| Formula | Symmetry | System | Functional | Remark | Result |
|---|---|---|---|---|---|
| Fe2AlCd11 | Cm, monoclinic | - | GGA-PBEsol | - | average DOS within approximately ±0.4 eV of the Fermi level 0.566 states/eV per atom; spin polarization ratio near the Fermi energy -44.96 %; highest spin moment of any atom 2.221 μ_B; ΔH_mix relative to FeAl6 (Cmcm) and FeCd6 (Cmcm) 25.79 meV atom⁻¹ |
| Mg3Y3Au2Ga | P-62m, hexagonal | - | MACE-MPA-0 (machine-learned potential) | without LO-TO splitting | highest optical phonon frequency at Γ 248 1/cm |
| BaSrMn2O5 | P4/mmm, tetragonal | Ni at the Mn position, on 1 of 8 sublattice sites | HSE | not the ground state; doubtful: the run may have ended in a false, metastable or unconverged electronic or spin state | average DOS within approximately ±0.4 eV of the Fermi level 0.092 states/eV per atom; spin polarization ratio near the Fermi energy 100 %; net spin magnetic moment per cell 27 μ_B; highest spin moment of any atom 3.446 μ_B |
| Ga3Al4P3Sb4 | Cm, monoclinic | neutral Ga-site vacancy (next to 4 Sb), 42-site supercell, all Δμ = 0 relative to the elemental phases | PET-MAD-S 1.6 (machine-learned potential) | - | E_f 2.33 eV |
| La2Y3LuO9 | P3m1, trigonal | neutral Y-site vacancy (site 3 of 3), 45-site supercell, all Δμ = 0 relative to the elemental phases | r²SCAN | - | E_f 13.68 eV |
| MgPd2Ga | P4/mmm, tetragonal | neutral Ga-on-Mg antisite defect, 32-site supercell, all Δμ = 0 relative to the elemental phases | PET-MAD-S 1.6 (machine-learned potential) | - | E_f 0.43 eV |
| Ba3Zr2TaO9 | P-3m1 | Y substituting for Zr, 1 in 4 | vdW-DF3-opt2 | - | average DOS within approximately ±0.4 eV of the Fermi level 0.145 states/eV per atom |
| Sr4Zr4O11 | P1, triclinic | neutral Sr-site vacancy (site 1 of 4), 38-site supercell, all Δμ = 0 relative to the elemental phases | MACE-MPA-0+D3(BJ) (machine-learned potential) | - | E_f 2.08 eV |
| TeSe2 | - | sheet | GGA-PBEsol | - | electron affinity χ 3.85 eV |
| Sn2Ge5C | P1, triclinic | - | r²SCAN | - | V/N 22.2 Å³ per atom |
| B2 TiRu | Pm-3m | (110) surface, 12.9 Å film | r²SCAN | - | nearest-neighbor distance averaged over all atoms 2.608 angstrom; separation of the film's two opposite outermost atomic planes 10.88 angstrom; min. internuclear distance 2.520 angstrom |
| Sr2NiCuAs2 | P-6m2, hexagonal | neutral C at an interstitial site, 24-site supercell, all Δμ = 0 relative to the elemental phases | r²SCAN | doubtful | E_f 2.53 eV |
| double perovskite LiLa2NbO6 | - | - | GGA-PBEsol | - | electron effective mass 2.05 m0 |
| Zr4NbC4 | - | (001) surface slab, thickness ≈ 9 Å, indices referred to the ordered cell, Si substituted for the outermost C | HSE | - | vacuum work function 4.50 eV |
| Cs2AgCl | Cmcm, orthorhombic | (0 0 1) surface, 19.5-Å-thick slab | AM05 | - | vacuum work function 1.23 eV |
| Mg2NiCu3 | R-3m, rhombohedral | - | rMS-RPBEl | - | average DOS within approximately ±0.4 eV of the Fermi level 0.400 states/eV per atom |
| Mg2Rh5CoB2 | P4/mbm, tetragonal | - | HSE | - | average DOS within approximately ±0.4 eV of the Fermi level 0.253 states/eV per atom; highest spin moment of any atom 2.475 μ_B |
| Pb2CdSn2S5 | C2/m, monoclinic | - | HSE | - | a-axis lattice constant 7.124 angstrom; length of lattice vector b 4.113 angstrom; lattice constant c 16.88 angstrom |
| Na2ScAgF6 | R3 | - | HSE | - | a-axis lattice constant 5.761 angstrom; lattice constant c 15.32 angstrom |
| MnFe3Ni2 | P4mm | Pt substituting for Ni (next to 6 Fe, 4 Mn and 4 Ni), 25% Pt | AM05 | - | average DOS within approximately ±0.4 eV of the Fermi level 1.153 states/eV per atom; spin polarization ratio near the Fermi energy -38.01 %; net spin magnetic moment per cell 25.22 μ_B; highest spin moment of any atom 3.141 μ_B |
| Ni4AuAl3 | P4/mmm, tetragonal | neutral Ni-on-Al antisite defect (site 3 of 3), 32-atom simulation cell | GGA-PBEsol | doubtful: the average over energy may be far from the value at the Fermi level itself, and can even change the other way | average DOS within approximately ±0.4 eV of the Fermi level 0.548 states/eV per atom |
| AuInSn2 | R3m | (11-20) surface, 8.7 Å film | DFT-LDA | - | γ_surf 0.55 J/m^2 |
| CoCu4 | - | (0001) film, about 10 Å thick ({111} on the underlying cubic axes), with Ag for the outermost Cu | rVV10+SOC | - | net magnetic moment μ 0.30 μ_B/atom |
| YLu5Al2N2 | I4/mmm, tetragonal | - | MACE-MPA-0 (machine-learned potential) | - | S-wave velocity of the polycrystalline material 2.979 km/s; elastic Debye temperature θ_D 358.2 K |